compound & space group & method & remark & mixing enthalpy with respect to C2/m Sr$_{3}$Zn$_{2}$P$_{4}$ and C2/m Ca$_{3}$Zn$_{2}$P$_{4}$ [meV/atom] \\
\hline
Sr2CaZn2P4 & C2/m & PBEsol+D3(BJ) & doubtful: it includes the strain energy of another functional's geometry & -10.82 \\